Calculated properties

formula	case	theory	remark	shortest Ga–O bond length [Å]	distance from Ga to its farthest bonded O neighbor [Å]	interatomic distance of the Ga-F bond (substrate to adsorbate) [Å]
a-InGaZnO4 with OH coverage of 6.9 nm⁻²	surface Ga atom (bonded to 4 O, and to F of the adsorbate; 1.8 Å below the adsorbate-free surface's top heavy atom) beside reacted NF3 (split into FNO (with O from the slab, with no bond to the surface), F (on Ga and Zn) and F (on Ga)), adsorbed at an areal density of 0.86/nm²	r²SCAN+rVV10	one small patch, and a learned potential made the glass; the surface is metastable, as it has a lower form; other products may be lower	1.90	1.94	1.97